DFT results

With LDA (VWN), we obtain for orthorhombic dinickel silicide in Pmmn an average DOS within approximately ±0.2 eV of the Fermi level of 0.406 states/eV per atom.

With GGA-PBEsol, we obtain for rhombohedral Mg$_{3}$Zn$_{4}$S$_{5}$Se$_{2}$ in R3m a lowest optical phonon frequency at Γ (imaginary shown as negative) of 27.47 cm⁻¹, a relative permittivity ε$_{r}$ (electronic contribution, averaged over directions) of 5.456, a lattice thermal conductivity (κ$_{xx}$ + κ$_{yy}$ + κ$_{zz}$)/3 at 300 K of 9.066 W m⁻¹ K⁻¹, a phonon thermal conductivity perpendicular to the c-axis at 300 K of 10.60 W m⁻¹ K⁻¹, a c-axis lattice thermal conductivity at 300 K of 6.002 W m⁻¹ K⁻¹ and an average κ$_{L}$ at 300 K (isotopically pure) of 9.489 W m⁻¹ K⁻¹.